First-principles data

orthorhombic Si2N2O (Cmc2_1), selenium-for-oxygen substitution, 1 of 12 replaced by MS1 (remark: doubtful: it includes the strain energy of another functional's geometry) => substitution energy 4.90 eV
WMo3ReS10 (Cm), sheet, 2 layers by BEEF-vdW => work function Φ 4.46 eV
rhombohedral Ba2Pd6AlSb(11-20) (R-3m), film thickness 10.3 Å by DFT (PBEsol) (remark: doubtful: the cell's symmetry or starting geometry may have kept it from a lower structure) => density of states within about 0.2 eV of the Fermi energy 0.566 states/eV per atom
orthorhombic GeS2 (Fdd2), carbon-for-sulfur substitution (site 1 of 3), 1 of 24 replaced by HSE06 hybrid DFT => calculated width of the largest electronic gap close to E_F 2.738 eV, calculated energy of the lowest unoccupied state relative to the highest occupied state 2.738 eV, net spin magnetic moment per cell 2 μ_B, highest spin moment of any atom 1.102 μ_B [experiment: undoped GeS2 (phase not stated): band gap 3.4 eV]
monoclinic LiLaC2N4 (P2_1/m), sodium-for-lithium substitution, 1 of 4 replaced by r2SCAN meta-GGA => substitution energy 0.71 eV
VPd14Ga (P4/mmm), neutral Pd vacancy (site 5 of 5), 32-atom cell by r2SCAN meta-GGA => density of states within about 0.4 eV of the Fermi energy 0.974 states/eV per atom
rhombohedral BaHfP2(11-20) (R-3m), film thickness 3.9 Å by r2SCAN meta-GGA => specific surface energy 0.60 J/m2
monoclinic HfZrPtSe6 (Cm) by HSE12+SOC => calculated electronic band gap 1.32 eV
triclinic Ba2SrCaSe3S (P1) by r2SCAN meta-GGA => effective mass of electrons 0.42 m0
TaIr (P4/mmm) by r2SCAN meta-GGA => lattice parameter a 2.869 Å, c lattice constant 3.848 Å, density ρ 19.57 g cm⁻³, avg. NN distance r_NN 2.796 Å, smallest interatomic separation 2.796 Å
PuI3 (Cmcm), sheet, 1 layer by r2SCAN+D3(BJ) => calculated electronic band gap 0.27 eV
TaW2Mo2 (R-3m), (0001) surface, 13.7 Å film by DFT-LDA => density of states within about 0.2 eV of the Fermi energy 0.775 states/eV per atom